At the r²SCAN level, LaRu2GeP in I4mm shows a free-carrier plasma frequency of 3.92 eV, a r.m.s. Fermi speed of 4.63 ×10⁵ m/s, a figure of merit ρ_0λ of 17.1 ×10⁻¹⁶ Ω m², a minimum plasma frequency of 3.14 eV, a largest principal plasma frequency of 5.13 eV and a best-axis ρλ of 10.7 ×10⁻¹⁶ Ω m². According to r²SCAN, Mg3Pd12Au in P4/mmm has a free-carrier plasma frequency of 4.93 eV, a r.m.s. Fermi speed of 3.82 ×10⁵ m/s, a figure of merit ρ_0λ of 9.65 ×10⁻¹⁶ Ω m², a minimum plasma frequency of 4.73 eV, a largest principal plasma frequency of 5.03 eV and a best-axis ρλ of 9.35 ×10⁻¹⁶ Ω m². According to r²SCAN, BaRh4Si4 in I4/m has a free-carrier plasma frequency of 3.26 eV, a r.m.s. Fermi speed of 4.34 ×10⁵ m/s, a figure of merit ρ_0λ of 21.7 ×10⁻¹⁶ Ω m², a minimum plasma frequency of 2.63 eV, a largest principal plasma frequency of 4.25 eV and a best-axis ρλ of 14.2 ×10⁻¹⁶ Ω m². According to r²SCAN, Cu3WSe4 in P-43m has a free-carrier plasma frequency of 1.07 eV, a r.m.s. Fermi speed of 1.39 ×10⁵ m/s, a figure of merit ρ_0λ of 62.7 ×10⁻¹⁶ Ω m² and a spin polarization P of the electric current of 100 %. At the r²SCAN level, Ba4RhBi in C2/c shows a free-carrier plasma frequency of 1.56 eV, a r.m.s. Fermi speed of 2.50 ×10⁵ m/s, a figure of merit ρ_0λ of 58.5 ×10⁻¹⁶ Ω m², a minimum plasma frequency of 1.21 eV, a largest principal plasma frequency of 2.07 eV and a best-axis ρλ of 39.9 ×10⁻¹⁶ Ω m². According to r²SCAN, Nb2Ni2Al in Cmmm has a free-carrier plasma frequency of 4.57 eV, a r.m.s. Fermi speed of 4.31 ×10⁵ m/s, a figure of merit ρ_0λ of 10.7 ×10⁻¹⁶ Ω m², a minimum plasma frequency of 2.94 eV, a largest principal plasma frequency of 5.83 eV and a best-axis ρλ of 6.88 ×10⁻¹⁶ Ω m². At the r²SCAN level, Ti2WGe6 in C222 shows a free-carrier plasma frequency of 3.53 eV, a r.m.s. Fermi speed of 5.31 ×10⁵ m/s, a figure of merit ρ_0λ of 22.7 ×10⁻¹⁶ Ω m², a minimum plasma frequency of 3.29 eV, a largest principal plasma frequency of 3.81 eV and a best-axis ρλ of 22.2 ×10⁻¹⁶ Ω m². According to r²SCAN, Ca4IrPt in C2/c has a free-carrier plasma frequency of 2.68 eV, a r.m.s. Fermi speed of 4.21 ×10⁵ m/s, a figure of merit ρ_0λ of 30.2 ×10⁻¹⁶ Ω m², a minimum plasma frequency of 2.14 eV, a largest principal plasma frequency of 3.37 eV and a best-axis ρλ of 20.6 ×10⁻¹⁶ Ω m². According to r²SCAN, CaCrFeC2 in I-4m2 has a free-carrier plasma frequency of 3.05 eV, a r.m.s. Fermi speed of 3.38 ×10⁵ m/s, a figure of merit ρ_0λ of 18.3 ×10⁻¹⁶ Ω m², a minimum plasma frequency of 1.55 eV, a largest principal plasma frequency of 3.57 eV and a best-axis ρλ of 13.4 ×10⁻¹⁶ Ω m². According to r²SCAN, ScAu2Zn4 in P42/mnm has a free-carrier plasma frequency of 4.54 eV, a r.m.s. Fermi speed of 6.66 ×10⁵ m/s, a figure of merit ρ_0λ of 17.3 ×10⁻¹⁶ Ω m², a minimum plasma frequency of 4.17 eV, a largest principal plasma frequency of 5.21 eV and a best-axis ρλ of 14.6 ×10⁻¹⁶ Ω m². At the r²SCAN+U level, La2CoO5 in Pnma shows a free-carrier plasma frequency of 1.14 eV, a r.m.s. Fermi speed of 1.71 ×10⁵ m/s, a figure of merit ρ_0λ of 90.3 ×10⁻¹⁶ Ω m², a minimum plasma frequency of 0.12 eV, a largest principal plasma frequency of 1.65 eV and a best-axis ρλ of 58.4 ×10⁻¹⁶ Ω m². At the r²SCAN level, LaAu3Si in I4mm shows a free-carrier plasma frequency of 4.89 eV, a r.m.s. Fermi speed of 6.22 ×10⁵ m/s, a figure of merit ρ_0λ of 13.7 ×10⁻¹⁶ Ω m², a minimum plasma frequency of 4.81 eV, a largest principal plasma frequency of 5.03 eV and a best-axis ρλ of 13.3 ×10⁻¹⁶ Ω m². At the r²SCAN level, Mn3Ni in Fm-3m shows a free-carrier plasma frequency of 5.15 eV, a r.m.s. Fermi speed of 4.37 ×10⁵ m/s, a figure of merit ρ_0λ of 8.70 ×10⁻¹⁶ Ω m² and a spin polarization P of the electric current of 25 %. According to r²SCAN, ScTi2 in Cmcm has a free-carrier plasma frequency of 1.63 eV, a r.m.s. Fermi speed of 2.21 ×10⁵ m/s, a figure of merit ρ_0λ of 44.1 ×10⁻¹⁶ Ω m², a minimum plasma frequency of 0.67 eV, a largest principal plasma frequency of 2.50 eV and a best-axis ρλ of 20.3 ×10⁻¹⁶ Ω m². At the r²SCAN level, Nb3Ru5 in Cmmm shows a free-carrier plasma frequency of 4.49 eV, a r.m.s. Fermi speed of 4.44 ×10⁵ m/s, a figure of merit ρ_0λ of 11.6 ×10⁻¹⁶ Ω m², a minimum plasma frequency of 4.11 eV, a largest principal plasma frequency of 4.70 eV and a best-axis ρλ of 10.4 ×10⁻¹⁶ Ω m². At the r²SCAN level, Co7Ir3 in Amm2 shows a free-carrier plasma frequency of 4.73 eV, a r.m.s. Fermi speed of 3.36 ×10⁵ m/s, a figure of merit ρ_0λ of 8.34 ×10⁻¹⁶ Ω m², a minimum plasma frequency of 4.16 eV, a largest principal plasma frequency of 5.07 eV and a best-axis ρλ of 7.46 ×10⁻¹⁶ Ω m². According to r²SCAN, KCo2As2 in I4/mmm has a free-carrier plasma frequency of 3.14 eV, a r.m.s. Fermi speed of 4.55 ×10⁵ m/s, a figure of merit ρ_0λ of 23.3 ×10⁻¹⁶ Ω m², a minimum plasma frequency of 1.40 eV, a largest principal plasma frequency of 3.72 eV and a best-axis ρλ of 16.6 ×10⁻¹⁶ Ω m². At the r²SCAN level, ScZrAl2 in Pmma shows a free-carrier plasma frequency of 3.57 eV, a r.m.s. Fermi speed of 3.94 ×10⁵ m/s, a figure of merit ρ_0λ of 16.7 ×10⁻¹⁶ Ω m², a minimum plasma frequency of 3.31 eV, a largest principal plasma frequency of 3.80 eV and a best-axis ρλ of 15.2 ×10⁻¹⁶ Ω m². At the r²SCAN level, Zr4GeAs in P4/mcc shows a free-carrier plasma frequency of 3.38 eV, a r.m.s. Fermi speed of 5.22 ×10⁵ m/s, a figure of merit ρ_0λ of 24.7 ×10⁻¹⁶ Ω m², a minimum plasma frequency of 1.85 eV, a largest principal plasma frequency of 5.23 eV and a best-axis ρλ of 11.3 ×10⁻¹⁶ Ω m². At the r²SCAN level, Ni3Cu3Al2 in Pmmm shows a free-carrier plasma frequency of 4.61 eV, a r.m.s. Fermi speed of 5.55 ×10⁵ m/s, a figure of merit ρ_0λ of 14.0 ×10⁻¹⁶ Ω m², a minimum plasma frequency of 3.59 eV, a largest principal plasma frequency of 5.19 eV and a best-axis ρλ of 11.3 ×10⁻¹⁶ Ω m². At the r²SCAN level, Sc3Ni2Si4 in C2/m shows a free-carrier plasma frequency of 2.98 eV, a r.m.s. Fermi speed of 3.73 ×10⁵ m/s, a figure of merit ρ_0λ of 21.8 ×10⁻¹⁶ Ω m², a minimum plasma frequency of 2.08 eV, a largest principal plasma frequency of 3.40 eV and a best-axis ρλ of 16.9 ×10⁻¹⁶ Ω m². At the r²SCAN level, YSc2Mg in P4/mmm shows a free-carrier plasma frequency of 2.48 eV, a r.m.s. Fermi speed of 2.83 ×10⁵ m/s, a figure of merit ρ_0λ of 24.5 ×10⁻¹⁶ Ω m², a minimum plasma frequency of 1.45 eV, a largest principal plasma frequency of 2.86 eV and a best-axis ρλ of 19.4 ×10⁻¹⁶ Ω m². According to r²SCAN, Ru2WAl in Fm-3m has a free-carrier plasma frequency of 3.99 eV, a r.m.s. Fermi speed of 3.16 ×10⁵ m/s, a figure of merit ρ_0λ of 11.1 ×10⁻¹⁶ Ω m² and a spin polarization P of the electric current of 19 %. At the r²SCAN level, SrScAu2 in P4/mmm shows a free-carrier plasma frequency of 4.81 eV, a r.m.s. Fermi speed of 5.05 ×10⁵ m/s, a figure of merit ρ_0λ of 11.4 ×10⁻¹⁶ Ω m², a minimum plasma frequency of 3.96 eV, a largest principal plasma frequency of 5.19 eV and a best-axis ρλ of 10.1 ×10⁻¹⁶ Ω m². According to r²SCAN, ZnAlB in P-3m1 has a free-carrier plasma frequency of 7.45 eV, a r.m.s. Fermi speed of 11.5 ×10⁵ m/s, a figure of merit ρ_0λ of 11.0 ×10⁻¹⁶ Ω m², a minimum plasma frequency of 5.02 eV, a largest principal plasma frequency of 8.41 eV and a best-axis ρλ of 9.19 ×10⁻¹⁶ Ω m². At the r²SCAN level, MnNi2Rh3 in Cmmm shows a free-carrier plasma frequency of 4.14 eV, a r.m.s. Fermi speed of 2.77 ×10⁵ m/s, a figure of merit ρ_0λ of 9.02 ×10⁻¹⁶ Ω m², a minimum plasma frequency of 3.36 eV, a largest principal plasma frequency of 4.56 eV and a best-axis ρλ of 7.49 ×10⁻¹⁶ Ω m². At the r²SCAN level, trimanganese silicide in Pmm2 shows a free-carrier plasma frequency of 2.52 eV, a r.m.s. Fermi speed of 2.22 ×10⁵ m/s, a figure of merit ρ_0λ of 18.4 ×10⁻¹⁶ Ω m², a minimum plasma frequency of 2.01 eV, a largest principal plasma frequency of 3.09 eV and a best-axis ρλ of 13.6 ×10⁻¹⁶ Ω m². According to r²SCAN, La2Cu5Ge3 in Ibam has a free-carrier plasma frequency of 3.10 eV, a r.m.s. Fermi speed of 3.68 ×10⁵ m/s, a figure of merit ρ_0λ of 20.8 ×10⁻¹⁶ Ω m², a minimum plasma frequency of 3.03 eV, a largest principal plasma frequency of 3.22 eV and a best-axis ρλ of 20.3 ×10⁻¹⁶ Ω m². At the r²SCAN level, TaPd9Al2 in P4/mmm shows a free-carrier plasma frequency of 3.12 eV, a r.m.s. Fermi speed of 3.82 ×10⁵ m/s, a figure of merit ρ_0λ of 22.7 ×10⁻¹⁶ Ω m², a minimum plasma frequency of 2.59 eV, a largest principal plasma frequency of 3.35 eV and a best-axis ρλ of 21.0 ×10⁻¹⁶ Ω m². At the r²SCAN level, Fe2NiPd in I4/mmm shows a free-carrier plasma frequency of 6.81 eV, a r.m.s. Fermi speed of 5.95 ×10⁵ m/s, a figure of merit ρ_0λ of 7.77 ×10⁻¹⁶ Ω m², a minimum plasma frequency of 6.65 eV, a largest principal plasma frequency of 6.90 eV and a best-axis ρλ of 7.33 ×10⁻¹⁶ Ω m². At the r²SCAN level, CaBi2O5 in Cmcm shows a free-carrier plasma frequency of 2.96 eV, a r.m.s. Fermi speed of 4.68 ×10⁵ m/s, a figure of merit ρ_0λ of 28.4 ×10⁻¹⁶ Ω m², a minimum plasma frequency of 0.69 eV, a largest principal plasma frequency of 4.56 eV and a best-axis ρλ of 13.3 ×10⁻¹⁶ Ω m². According to r²SCAN, Ti3Rh2Pt2 in C2/m has a free-carrier plasma frequency of 2.74 eV, a r.m.s. Fermi speed of 2.37 ×10⁵ m/s, a figure of merit ρ_0λ of 17.8 ×10⁻¹⁶ Ω m², a minimum plasma frequency of 2.52 eV, a largest principal plasma frequency of 2.98 eV and a best-axis ρλ of 15.9 ×10⁻¹⁶ Ω m².